Simulation summary

r2SCAN+rVV10 run on Hf2AuAl3(10-14) surface (R-3m) finished: surface energy σ = 2.14 J/m2
r2SCAN+rVV10 run on Sr3SbBO3(0001) surface (P6_3/mmc) (remark: may be polar) finished: surface energy σ = 1.02 J/m2
DFT (r2SCAN) run on Ti4Zn2O (Fd-3m), (311) surface finished: surface energy σ = 1.98 J/m2
DFT (r2SCAN) run on BaRh6B4(30-31) surface (P6/mmm) finished: surface energy σ = 1.65 J/m2
DFT (r2SCAN) run on Tl2Cu2SnTe4(1 1 2) surface (Ibam) finished: surface energy σ = 0.18 J/m2
r2SCAN+rVV10 run on Hg2ZnSe2S(3 1 0) surface (Cmc2_1) finished: surface energy σ = 0.35 J/m2
r2SCAN+rVV10 run on CaAg2O4 (I41/a), (110) surface finished: surface energy σ = 1.57 J/m2
DFT (r2SCAN) run on Ag2ZnSiO4(0 1 1) surface (Pc) finished: surface energy σ = 0.69 J/m2
DFT (r2SCAN) run on AgZnGaSe3(0 0 1) surface (Cm) finished: surface energy σ = 0.42 J/m2
DFT (r2SCAN) run on WNi6Al(1 1 1) surface (P4/mmm), spin-restricted finished: surface energy σ = 2.57 J/m2
r2SCAN+rVV10 run on Rb12Au6O (R-3), (12-32) surface finished: surface energy σ = 0.21 J/m2
DFT (r2SCAN) run on Y2MnFeO6(0 1 0) surface (P2_1/c) finished: surface energy σ = 1.18 J/m2
DFT (PBEsol) run on LaRu2Si2(0 0 1) surface (I4/mmm) finished: surface energy σ = 1.47 J/m2
DFT (r2SCAN) run on Zr2CoAl8(0 0 1) surface (P4/mmm), spin-restricted finished: surface energy σ = 1.65 J/m2
DFT (r2SCAN) run on SrZrSi2O7(1 0 0) surface (P2_1/c) finished: surface energy σ = 0.96 J/m2
DFT (r2SCAN) run on PtZnGe(2 0 1) surface (Pnma) finished: surface energy σ = 0.77 J/m2
DFT (r2SCAN) run on WCo3(10-10) surface (P-6m2) finished: surface energy σ = 2.03 J/m2
r2SCAN+rVV10 run on SbSe2 (C2/m), (010) surface finished: surface energy σ = 0.35 J/m2
DFT (r2SCAN) run on SrAs2O6(2-1-12) surface (P-31m) finished: surface energy σ = 0.83 J/m2
DFT (r2SCAN) run on HfVSi(1 1 1) surface (P4/nmm) finished: surface energy σ = 2.41 J/m2
DFT (r2SCAN) run on La2PtO4(1 0 5) surface (I4/mmm) finished: surface energy σ = 0.87 J/m2
DFT (r2SCAN) run on Zr4CuAl(1 1 1) surface (I422) finished: surface energy σ = 1.90 J/m2
DFT (r2SCAN) run on elpasolite K2LiInF6(1 1 1) surface finished: surface energy σ = 0.44 J/m2
DFT (r2SCAN) run on BaPd2InSn(1 0 3) surface (P4/nmm) finished: surface energy σ = 0.71 J/m2